When the gas-phase dissociative ionization e⁻ + S(NH2)2 → H2NS⁺ + NH2 + 2 e⁻ is calculated with PBE0-D3(BJ)//ωB97X-D3(BJ) (remark: not checked against measurements), the 0 K thermochemical limit for the reaction is 11.35 eV.

We ran CCSD(T)//ωB97X-D3(BJ) on the reaction SbOBr2(g) + e⁻ → SbOBr⁻(g) + Br(g) (remark: not checked against measurements) and found that its 0 K thermochemical limit for the reaction is -0.95 eV.